## BrCl3KPdTl (Pm, monoclinic)
rVV10 results
remark: doubtful
hole mass (harmonic mean over directions): 1.428 m_e

## BrCuGa2S3 (Cm, monoclinic)
PBEsol results
remark: doubtful
hole mass (harmonic mean over directions): 0.919 m_e

## AuOSeY (P4/nmm, tetragonal)
r2SCAN results
remark: doubtful
hole mass (harmonic mean over directions): 0.441 m_e

## Pb5SnTe6 (C2/m, monoclinic)
r2SCAN results
hole mass (harmonic mean over directions): 0.115 m_e

## NaBeBi (P63/mmc)
BEEF-vdW results
hole mass (harmonic mean over directions): 0.147 m_e
shear modulus (Hill average): 19.46 GPa
Young's modulus (Hill average): 47.75 GPa
elastic constant C11: 101.1 GPa
elastic constant C12: 26.20 GPa

## Sn3SbO4F3 (R3)
EV93 results
hole mass (harmonic mean over directions): 2.250 m_e

## CdPb3Se4 (C2/m, monoclinic)
TASK results
hole mass (harmonic mean over directions): 0.276 m_e

## silver(I) iodate (R3m, rhombohedral)
r²SCAN+D4 results
hole mass (harmonic mean over directions): 0.495 m_e

## PoSe8Te3 (C2, monoclinic)
r2SCAN results
hole mass (harmonic mean over directions): 0.251 m_e

## Al4As2GeSe (I-42m, tetragonal)
r2SCAN results
remark: doubtful
hole mass (harmonic mean over directions): 0.542 m_e

## Na2CdSnSeS3 (P1)
PBEsol results
hole mass (harmonic mean over directions): 0.607 m_e
shear modulus (Hill average): 7.43 GPa
Young's modulus (Hill average): 20.39 GPa
highest zone-centre vibration of the computed cell: 338.8 cm⁻¹
energy of mixing from Na2CdSnS4 and Na2CdSnSe4 in the I-4 structure: 0.708 meV/atom
Poisson's ratio (Hill average): 0.371

## BaSrV2O7 (C2)
rev-vdW-DF2 results
hole mass (harmonic mean over directions): 3.088 m_e

## Cd4MgSTe4 (R3m, rhombohedral)
N12 results
hole mass (harmonic mean over directions): 0.224 m_e

## BaBi2CaI2O4 (Amm2, orthorhombic)
r2SCAN results
remark: doubtful: two programs disagree under PBEsol
hole mass (harmonic mean over directions): 0.946 m_e

## CdNa2PbS2Se2 (Fmm2, orthorhombic)
r2SCAN results
remark: doubtful: two programs disagree under PBEsol
hole mass (harmonic mean over directions): 1.201 m_e

## AlCu2GaSe2Te2 (C2, monoclinic)
mBJ results
hole mass (harmonic mean over directions): 0.405 m_e